| Compound | Symmetry | Case | Functional | Remark | E_strain at tensile strain ε = 22.5% [meV per atom] | E_strain at tensile strain ε = 25% [meV per atom] | E_strain at tensile strain ε = 27.5% [meV per atom] |
|---|---|---|---|---|---|---|---|
| Mo | Im-3m, cubic | in tension along [111], other stresses relaxed | r2SCAN meta-GGA | past the first instability in r2SCAN | 392.5 | 461.6 | 528.7 |